Simulation summary

low-density non-crystalline InGaZnO4 (mass density 4.75 g/cm³), O atom (bonded to 2 In and 1 Ga; 2.42 Å from the defect) at an O vacancy (charge +2; the missing O was bonded to 2 In and 2 Zn; nearest metals Zn at 1.9 Å, Zn at 2.3 Å, In at 2.3 Å, In at 3.0 Å and Zn at 3.3 Å)
functional: r2SCAN
remark: not checked against measurements; a learned potential made the glass; the structure isn't a minimum in HSE06; includes a lasting rearrangement of the glass; without the cell's charged background, about 0.2 eV higher per unit of positive charge; with the core hole its sign may differ
initial-state O 1s core-level binding energy shift relative to the O average in the defect-free film: -0.23 eV
ΔEB(O 1s, initial state) with respect to the same site in the defect-free cell: 0.25 eV